Compound & Symmetry & Theory & Bulk modulus [GPa] \\
\hline
cubic BiK₃O₃ & No. 217 & r2SCAN meta-GGA & 29 \\